First-principles data

Within PW91, the (001) surface of Au (Im-3m) (5.0 Å film) is found to have a density of states within about 0.2 eV of the Fermi energy of 0.276 states/eV per atom.
A (100) film of Si₂TiZr (≈7-Å-thick layer, indices in the ordered crystal's lattice basis) was studied in RPBE (remark: doubtful: the average over energy may be far from the value at the Fermi level itself, and can even change the other way), where its density of states within about 0.2 eV of the Fermi energy equals 0.589 states/eV per atom.
Within DFT-PBEsol, the (110) surface plane of GeMoSi (C2/m, monoclinic) (12.0 Å thick) is found to have a density of states within about 0.2 eV of the Fermi energy of 0.498 states/eV per atom.
Within DFT (LDA), delta-TiH2 (Fm-3m) is found to have a density of states within about 0.2 eV of the Fermi energy of 0.582 states/eV per atom and a Fermi-surface average of vF of 1.915 10⁵ m/s.
Within rev-vdW-DF2, a sheet of Ge₂MnTe₄ (R3m, rhombohedral) (2 monolayers) is found to have a density of states within about 0.2 eV of the Fermi energy of 0.474 states/eV per atom, a spin polarisation in the vicinity of the Fermi level of 10.68 % and a largest single-site spin moment (m_max) of 3.243 Bohr magnetons.
A (100) film of W3Ge2Si4 (about 12 Å thick ({112} on the underlying tetragonal axes), with Pt for the outermost Si) was studied in DFT-PBE, where its density of states within about 0.2 eV of the Fermi energy equals 0.545 states/eV per atom.
The (100) surface of YNi2B2C (I4/mmm) (7.1 Å film) was studied in DFT (LDA), where its density of states within about 0.2 eV of the Fermi energy equals 0.482 states/eV per atom.
rutile MoO₂ was studied in AM05, where its density of states within about 0.2 eV of the Fermi energy equals 0.531 states/eV per atom, its spin polarisation in the vicinity of the Fermi level equals 33.76 % and its largest single-site spin moment (m_max) equals 1.069 Bohr magnetons.
The (110) surface plane of AlCoRhTi (P4mm, tetragonal) (4.2 Å thick) was studied in DFT (r2SCAN), where its density of states within about 0.2 eV of the Fermi energy equals 0.738 states/eV per atom.
Within DFT (r2SCAN), the (100) surface plane of Cr₂Tl (I4/mmm, tetragonal) (6.1 Å thick) (remark: doubtful) is found to have a density of states within about 0.2 eV of the Fermi energy of 0.689 states/eV per atom.
Within DFT-PBE, the (11-20) surface of Ta2CAl (R-3m) (9.2 Å film) is found to have a density of states within about 0.2 eV of the Fermi energy of 0.549 states/eV per atom.
Within DFT-PBE, the (010) surface plane of BaPb (Cmcm, orthorhombic) (6.5 Å thick) is found to have a density of states within about 0.2 eV of the Fermi energy of 0.280 states/eV per atom.
The (111) surface of YB6 (Pm-3m) (7.1 Å film) was studied in DFT-PBE (remark: doubtful), where its density of states within about 0.2 eV of the Fermi energy equals 0.098 states/eV per atom.
Within DFT-PBE, the (100) surface plane of NiPdSi₂ (P2₁, monoclinic) (13.4 Å thick) is found to have a density of states within about 0.2 eV of the Fermi energy of 0.395 states/eV per atom.
Within WC, the (100) surface plane of C54 Si₂Ti (Fddd, orthorhombic) (3.6 Å thick) is found to have a density of states within about 0.2 eV of the Fermi energy of 0.630 states/eV per atom.
The (001) surface plane of C₂Pa (I4/mmm, tetragonal) (15.2 Å thick) was studied in DFT (r2SCAN), where its density of states within about 0.2 eV of the Fermi energy equals 0.930 states/eV per atom.
Within DFT-PBEsol, Ti2GaAl (Pmmm) is found to have a density of states within about 0.2 eV of the Fermi energy of 0.842 states/eV per atom and a Fermi-surface average of vF of 3.198 10⁵ m/s.
A sheet of SSeTi (P3m1, trigonal) (5 monolayers) was studied in PBE+D3(BJ), where its density of states within about 0.2 eV of the Fermi energy equals 0.247 states/eV per atom.
Within DFT (LDA), the (110) surface plane of LaNiSi (I4₁md, tetragonal) (7.3 Å thick) is found to have a density of states within about 0.2 eV of the Fermi energy of 0.682 states/eV per atom.
The (110) surface plane of NiRuSi₂ (P4/mmm, tetragonal) (4.1 Å thick) was studied in DFT-PBEsol, where its density of states within about 0.2 eV of the Fermi energy equals 0.442 states/eV per atom.
Within vdW-DF-cx, the (001) surface of Ru2Ir (C2/m) (6.2 Å film) is found to have a density of states within about 0.2 eV of the Fermi energy of 1.413 states/eV per atom.
The (001) surface plane of Al₂GaTi₃ (P2/m, monoclinic) (6.9 Å thick) was studied in DFT (LDA), where its density of states within about 0.2 eV of the Fermi energy equals 1.311 states/eV per atom.
Within DFT-PBE, Pt2Mo-type Ni₂V (Immm, orthorhombic) is found to have a density of states within about 0.2 eV of the Fermi energy of 0.895 states/eV per atom and a Fermi-surface average of vF of 3.346 10⁵ m/s.
Within r2SCAN+rVV10, Re3Ir (I4/mmm) is found to have a density of states within about 0.2 eV of the Fermi energy of 0.689 states/eV per atom and a Fermi-surface average of vF of 6.020 10⁵ m/s.
Within DFT-PBEsol, the (101̄0) surface plane of NiPt (R3̄m, rhombohedral) (6.2 Å thick) is found to have a density of states within about 0.2 eV of the Fermi energy of 1.671 states/eV per atom, a spin polarisation in the vicinity of the Fermi level of -54.88 % and a largest single-site spin moment (m_max) of 0.840 Bohr magnetons.
A (001) film of HNi (approx. thickness 11 Å, Co instead of the outermost Ni) was studied in DFT-PBEsol, where its density of states within about 0.2 eV of the Fermi energy equals 0.727 states/eV per atom, its spin polarisation in the vicinity of the Fermi level equals -55.19 % and its largest single-site spin moment (m_max) equals 1.347 Bohr magnetons.
The (111) surface plane of Cr (Im3̄m, cubic) (6.5 Å thick) was studied in DFT (r2SCAN), where its density of states within about 0.2 eV of the Fermi energy equals 1.269 states/eV per atom.
The (001) surface plane of C₃Nb₂Ta (I4/mmm, tetragonal) (6.7 Å thick) was studied in DFT-PBEsol, where its density of states within about 0.2 eV of the Fermi energy equals 0.376 states/eV per atom.
Within DFT (LDA), the (010) surface plane of GeNi₂Si (Pmn2₁, orthorhombic) (10.7 Å thick) (remark: doubtful) is found to have a density of states within about 0.2 eV of the Fermi energy of 0.456 states/eV per atom.
The (101) surface plane of Al₃Cu₂ (I4/mmm, tetragonal) (8.2 Å thick) was studied in DFT (r2SCAN), where its density of states within about 0.2 eV of the Fermi energy equals 0.341 states/eV per atom.
A sheet of Fe₄SeTe₃ (Amm2, orthorhombic) (thickness 1 layer) was studied in DFT (LDA) (remark: doubtful), where its density of states within about 0.2 eV of the Fermi energy equals 0.679 states/eV per atom and its spin polarisation in the vicinity of the Fermi level equals -33.85 %.
CTa (F4̄3m, cubic) was studied in rev-vdW-DF2, where its density of states within about 0.2 eV of the Fermi energy equals 0.353 states/eV per atom and its Fermi-surface average of vF equals 7.006 10⁵ m/s.